Simulation summary

Calculations on Zn$_2$GeSe$_4$ (I$\bar{4}$, No. 82) (temperature: 300, grain: 20) with r²SCAN yield a LTC in the direction of easiest heat flow at 300 K from the phonon Boltzmann equation at the r2SCAN level of 7.77 W/(m·K), an average lattice thermal conductivity κ$_L$ at 300 K without isotope scattering (Boltzmann transport equation, r2SCAN) of 7.59 W/(m·K), a Γ$_{4ph}$/Γ$_{total}$ of heat-carrying phonons at 300 K (r2SCAN, BTE) of 7.7 %, a thermal-conductivity-weighted median phonon mean free path at 300 K from r2SCAN BTE calculations of 85.3 nm, a κ$_{lat}$ along the a axis at 300 K from the phonon Boltzmann equation in r2SCAN of 7.77 W/(m·K) and a b-axis lattice thermal conductivity at 300 K from the Boltzmann transport equation with r2SCAN of 7.77 W/(m·K).
With r2SCAN+rVV10, we obtain for LaY$_3$S$_6$ (R$\bar{3}$, No. 148) a LTC in the direction of easiest heat flow at 300 K from the phonon Boltzmann equation at the r2SCAN level of 2.42 W/(m·K).
Calculations on MgSO3 (Pnma) with r²SCAN yield a LTC in the direction of easiest heat flow at 300 K from the phonon Boltzmann equation at the r2SCAN level of 8.31 W/(m·K).
With r²SCAN, we obtain for Al$_4$TiO$_8$ (C2/m, No. 12) a LTC in the direction of easiest heat flow at 300 K from the phonon Boltzmann equation at the r2SCAN level of 30.54 W/(m·K).
Calculations on Cu$_2$SiTe$_3$ (Cc, No. 9) with r²SCAN yield a LTC in the direction of easiest heat flow at 300 K from the phonon Boltzmann equation at the r2SCAN level of 6.46 W/(m·K).
Calculations on KAlSb$_4$ (Pnma, No. 62) with r2SCAN+rVV10 yield a LTC in the direction of easiest heat flow at 300 K from the phonon Boltzmann equation at the r2SCAN level of 3.30 W/(m·K).
With r2SCAN+rVV10, we obtain for RbSbBrF3 (P-1) a LTC in the direction of easiest heat flow at 300 K from the phonon Boltzmann equation at the r2SCAN level of 0.81 W/(m·K).
Calculations on HgCd$_4$Te$_5$ (R3m, No. 160) with r2SCAN+rVV10 yield a LTC in the direction of easiest heat flow at 300 K from the phonon Boltzmann equation at the r2SCAN level of 1.55 W/(m·K).
With r²SCAN, we obtain for Ba$_2$AgScO$_4$ (P4/mmm, No. 123) a LTC in the direction of easiest heat flow at 300 K from the phonon Boltzmann equation at the r2SCAN level of 3.80 W/(m·K).
With r2SCAN+rVV10, we obtain for wurtz-kesterite Li$_2$ZnSnSe$_4$ a LTC in the direction of easiest heat flow at 300 K from the phonon Boltzmann equation at the r2SCAN level of 5.30 W/(m·K).
Calculations on YInS$_3$ (Pnma, No. 62) (temperature: 300) with r²SCAN yield a LTC in the direction of easiest heat flow at 300 K from the phonon Boltzmann equation at the r2SCAN level of 2.66 W/(m·K), an average lattice thermal conductivity κ$_L$ at 300 K without isotope scattering (Boltzmann transport equation, r2SCAN) of 1.64 W/(m·K), a Γ$_{4ph}$/Γ$_{total}$ of heat-carrying phonons at 300 K (r2SCAN, BTE) of 9.8 %, a thermal-conductivity-weighted median phonon mean free path at 300 K from r2SCAN BTE calculations of 11.3 nm, a κ$_{lat}$ along the a axis at 300 K from the phonon Boltzmann equation in r2SCAN of 1.09 W/(m·K) and a b-axis lattice thermal conductivity at 300 K from the Boltzmann transport equation with r2SCAN of 2.66 W/(m·K).
With r2SCAN+rVV10, we obtain for CdGa$_4$Sb$_4$S (R3m, No. 160) a LTC in the direction of easiest heat flow at 300 K from the phonon Boltzmann equation at the r2SCAN level of 14.31 W/(m·K).
With r²SCAN, we obtain for TlCu2Se3 (C2/m) (temperature: 300, grain: 20) a LTC in the direction of easiest heat flow at 300 K from the phonon Boltzmann equation at the r2SCAN level of 0.70 W/(m·K), an average lattice thermal conductivity κ$_L$ at 300 K without isotope scattering (Boltzmann transport equation, r2SCAN) of 0.54 W/(m·K), a Γ$_{4ph}$/Γ$_{total}$ of heat-carrying phonons at 300 K (r2SCAN, BTE) of 24.7 %, a thermal-conductivity-weighted median phonon mean free path at 300 K from r2SCAN BTE calculations of 8.6 nm, a κ$_{lat}$ along the a axis at 300 K from the phonon Boltzmann equation in r2SCAN of 0.62 W/(m·K) and a b-axis lattice thermal conductivity at 300 K from the Boltzmann transport equation with r2SCAN of 0.70 W/(m·K).
With r²SCAN, we obtain for Cu$_2$ZnIn$_2$S$_5$ (C222$_1$, No. 20) (temperature: 300) a LTC in the direction of easiest heat flow at 300 K from the phonon Boltzmann equation at the r2SCAN level of 7.85 W/(m·K), an average lattice thermal conductivity κ$_L$ at 300 K without isotope scattering (Boltzmann transport equation, r2SCAN) of 7.51 W/(m·K), a Γ$_{4ph}$/Γ$_{total}$ of heat-carrying phonons at 300 K (r2SCAN, BTE) of 17.7 %, a thermal-conductivity-weighted median phonon mean free path at 300 K from r2SCAN BTE calculations of 184.3 nm, a κ$_{lat}$ along the a axis at 300 K from the phonon Boltzmann equation in r2SCAN of 6.97 W/(m·K) and a b-axis lattice thermal conductivity at 300 K from the Boltzmann transport equation with r2SCAN of 7.85 W/(m·K).
With r²SCAN, we obtain for Ba$_2$YGaTe$_5$ (Cmc2$_1$, No. 36) a LTC in the direction of easiest heat flow at 300 K from the phonon Boltzmann equation at the r2SCAN level of 2.24 W/(m·K).
With r²SCAN, we obtain for AgInGeSe$_4$ (I$\bar{4}$, No. 82) a LTC in the direction of easiest heat flow at 300 K from the phonon Boltzmann equation at the r2SCAN level of 2.18 W/(m·K).
Calculations on Zn5SeS4 (I-4m2) with r²SCAN yield a LTC in the direction of easiest heat flow at 300 K from the phonon Boltzmann equation at the r2SCAN level of 19.56 W/(m·K).
With r²SCAN, we obtain for BiWSbO6 (C2) a LTC in the direction of easiest heat flow at 300 K from the phonon Boltzmann equation at the r2SCAN level of 3.71 W/(m·K).
With r2SCAN+rVV10, we obtain for CdAlBiTe (R3m) a LTC in the direction of easiest heat flow at 300 K from the phonon Boltzmann equation at the r2SCAN level of 6.50 W/(m·K) and an increase in lattice thermal conductivity on isotopic purification at 300 K (dispersion-corrected r2SCAN) of 1.2 %.
With r²SCAN, we obtain for barium cadmium tantalate (P$\bar{3}$m1, No. 164) a LTC in the direction of easiest heat flow at 300 K from the phonon Boltzmann equation at the r2SCAN level of 2.65 W/(m·K).
With r²SCAN, we obtain for Li2ZnSiTe4 (I-42m) a LTC in the direction of easiest heat flow at 300 K from the phonon Boltzmann equation at the r2SCAN level of 6.93 W/(m·K).
With r²SCAN, we obtain for beta-NaFeO2-type magnesium silicon nitride a LTC in the direction of easiest heat flow at 300 K from the phonon Boltzmann equation at the r2SCAN level of 60.82 W/(m·K).
With r2SCAN+rVV10, we obtain for CuPt-ordered Ga$_2$AsP a LTC in the direction of easiest heat flow at 300 K from the phonon Boltzmann equation at the r2SCAN level of 44.28 W/(m·K).
Calculations on Sr2GeSe4 (Ama2) with r²SCAN yield a LTC in the direction of easiest heat flow at 300 K from the phonon Boltzmann equation at the r2SCAN level of 0.51 W/(m·K).
Calculations on Cd$_4$Te$_3$Se (P$\bar{4}$3m, No. 215) with r2SCAN+rVV10 yield a LTC in the direction of easiest heat flow at 300 K from the phonon Boltzmann equation at the r2SCAN level of 3.36 W/(m·K).
With r²SCAN, we obtain for CdSnSbP (Cc, No. 9) a LTC in the direction of easiest heat flow at 300 K from the phonon Boltzmann equation at the r2SCAN level of 7.06 W/(m·K).
With r2SCAN+rVV10, we obtain for Mg$_5$Te$_4$S (I$\bar{4}$, No. 82) (temperature: 300) a LTC in the direction of easiest heat flow at 300 K from the phonon Boltzmann equation at the r2SCAN level of 8.12 W/(m·K), an average lattice thermal conductivity κ$_L$ at 300 K without isotope scattering (Boltzmann transport equation, r2SCAN) of 8.03 W/(m·K), a Γ$_{4ph}$/Γ$_{total}$ of heat-carrying phonons at 300 K (r2SCAN, BTE) of 14.0 %, a thermal-conductivity-weighted median phonon mean free path at 300 K from r2SCAN BTE calculations of 168.8 nm, a κ$_{lat}$ along the a axis at 300 K from the phonon Boltzmann equation in r2SCAN of 8.12 W/(m·K) and a b-axis lattice thermal conductivity at 300 K from the Boltzmann transport equation with r2SCAN of 8.12 W/(m·K).
With r2SCAN+rVV10, we obtain for K2As2P (Fmmm) a LTC in the direction of easiest heat flow at 300 K from the phonon Boltzmann equation at the r2SCAN level of 0.95 W/(m·K).
With r²SCAN, we obtain for LuInO$_3$ (P6$_3$cm, No. 185) a LTC in the direction of easiest heat flow at 300 K from the phonon Boltzmann equation at the r2SCAN level of 10.71 W/(m·K).
Calculations on La$_6$UO$_{12}$ (R$\bar{3}$, No. 148) with r²SCAN yield a LTC in the direction of easiest heat flow at 300 K from the phonon Boltzmann equation at the r2SCAN level of 5.01 W/(m·K).
Calculations on double perovskite Ca$_2$AlNbO$_6$ with r²SCAN yield a LTC in the direction of easiest heat flow at 300 K from the phonon Boltzmann equation at the r2SCAN level of 7.10 W/(m·K).
Calculations on Ga2Ge2Se5 (Pna21) with r²SCAN yield a LTC in the direction of easiest heat flow at 300 K from the phonon Boltzmann equation at the r2SCAN level of 2.58 W/(m·K).